Compound & System & Method & Remark & Initial-state Zr 3d core-level binding energy shift relative to the pristine crystal for an atom 1.6 Å from the defect center [eV] & Initial-state Zr 3d core-level binding energy shift relative to the pristine crystal for an atom 2.1 Å from the defect center [eV] \\
\hline
zircon-type ZrSiO$_{4}$ & complex of a vacancy on the O sublattice and H at an interstitial site, charge -3 & DFT-r2SCAN & such values missed their lab check, which had only other elements & -3.51 & -2.19 \\